Task: estimate the PBEsol result for TaNbC2 (R-3m) (+2.25% uniaxial strain along [0001]).
Answer: lattice parameter a 3.124 Å, lattice parameter c 15.76 Å, crystal density 11.14 g/cm3, mean distance to the closest neighbouring atom 2.225 Å, min. Nb–1NN distance 2.242 Å and maximum first-shell Nb–neighbour separation r$_{max}$ 2.242 Å

Q: What does PBEsol give for SnSi$_2$Ge$_3$ (P3m1) (uniaxial strain ε = +0.8% along [1$\bar{1}$00])?
A: The mean strain normal to the load axis is -0.181 %.

Task: estimate the PBEsol result for Sn$_3$GeO$_8$ (C2/m) (+2% (001) biaxial strain).
Answer: hole effective mass m$_h$* harmonically averaged over directions 1.723 m_0, strain energy 7.361 meV atom⁻¹ and average in-plane normal stress (+ tensile, − compressive) 5.317 GPa

Q: What does PBE give for NaLi$_3$S$_2$ (Fd$\bar{3}$m) (remark: doubtful: it includes the strain energy of another functional's geometry)?
A: The E$_f$ is -1.24 eV per atom.

Q: What does PBEsol give for a sheet of SnSb$_2$Te$_4$?
A: The CBM effective mass is 0.10 m_0.

Q: What does HSE06@PBE give for KLi$_2$AuO$_2$ (I4mm)?
A: The calculated lowest direct bandgap is 4.515 eV.

Q: What does PBEsol give for VNbO4 (I-4m2) (-0.5% biaxial strain in the (100) plane)?
A: The D(E) averaged from about 0.2 eV below to about 0.2 eV above E$_F$ is 0.583 states/eV per atom, the spin polarization near E$_F$ is 89.83 %, the max. atomic spin moment m$_s$ is 1.643 μ_B, the strain energy is 0.582 meV atom⁻¹ and the average in-plane normal stress (+ tensile, − compressive) is -1.130 GPa.

Q: What does PBEsol give for Ge$_2$Sn$_2$S$_3$Se (Cm)?
A: The average Ge-site bond length (6 nearest neighbors) is 2.738 Å.

Task: estimate the r2SCAN result for AgP$_3$ (Pm$\bar{3}$m) (remark: doubtful).
Answer: D(E) averaged from about 0.2 eV below to about 0.2 eV above E$_F$ 0.468 states/eV per atom and mean magnitude of the group velocity on the Fermi surface 7.924 10⁵ m/s

Q: What does PBEsol give for WRe (Cmmm)?
A: The lattice parameter a is 3.115 Å, the cell length b is 4.435 Å, the lattice parameter c is 4.395 Å, the crystal density is 20.24 g/cm3, the mean distance to the closest neighbouring atom is 2.694 Å and the min. W–1NN distance is 2.694 Å.

Q: What does r2SCAN give for SrPd$_2$Ge$_2$ (I4/mmm)?
A: The D(E) averaged from about 0.2 eV below to about 0.2 eV above E$_F$ is 0.525 states/eV per atom.

Task: estimate the PBE+D3(BJ) result for β-TiCl3 (P63/mcm) (on the lattice of ZrCl3) (remark: doubtful).
Answer: D(E) averaged from about 0.2 eV below to about 0.2 eV above E$_F$ 0.824 states/eV per atom and spin polarization near E$_F$ 76.33 %